compound, symmetry, case, functional, remark, result
Sc3HfAl2Rh6, Immm, -, r2SCAN, -, "near-Fermi-level density of states (DOS, window half-width ≈ 0.4 eV) 0.378 states/eV per atom; polycrystalline shear modulus in the Voigt-Reuss-Hill approximation 67.85 GPa; Hill Young's modulus EH 180.3 GPa; highest phonon frequency at q = 0 for the cell used in the calculation 304.1 cm⁻¹; formation energy referenced to the Fm-3m phases of ScHfRh2 and ScAlRh2 11.65 meV atom⁻¹; Poisson's ratio from the Hill-averaged bulk and shear moduli 0.329"
ZrRhPtAu, Pmmm, -, PET-OMAD-S (machine-learned potential), -, volume 16 Å3/atom
Ti3HfCN3, P4/mmm, -, GFN1-xTB (tight binding), -, volume 10 Å3/atom
CoPtF6, R-3, -0.8% biaxial strain in the (10-10) plane, r2SCAN+rVV10, -, largest atomic spin magnetic moment 2.698 μ_B
AlBN2, P-4m2, -, PBEsol, without LO-TO splitting, highest-frequency Γ mode without LO–TO splitting 938 cm⁻¹
LuGeS, P4/nmm, -, PET-MAD-S 1.6 (machine-learned potential), -, polycrystalline shear modulus in the Voigt-Reuss-Hill approximation 62.44 GPa; Hill Young's modulus EH 151.8 GPa; stiffness matrix element C11 187.0 GPa; stiffness matrix element C12 46.22 GPa; stiffness matrix element C13 41.68 GPa; stiffness matrix element C33 168.2 GPa
MgGeZn3O5, Imm2, -, PBEsol, -, computed VBM–CBM gap 0.0 eV
NbVN2, P-6, -, r2SCAN, -, formation energy from the elements -1.3 eV/atom
V4W, R-3m, at 12 GPa, HSE06, without LO-TO splitting, highest-frequency Γ mode without LO–TO splitting 283 cm⁻¹
Ba2SrCd2, P-3m1, -, PBEsol, -, minimum optical phonon frequency ω_min at the Γ point (imaginary modes negative) 51.55 cm⁻¹; phonon-limited in-plane resistivity ρab at room temperature 104.5 μΩ cm; e-ph resistivity at room temperature (I ∥ c) 72.09 μΩ cm; dimensionless electron–phonon coupling λel-ph 0.654; electronic mean free path at room temperature 2.632 nm
InAl5P6, C222, -, GFN1-xTB (tight binding), -, Debye temperature derived from elastic moduli 413.6 K
YScGa2, Amm2, -, r2SCAN, -, formation energy from the elements -0.7 eV/atom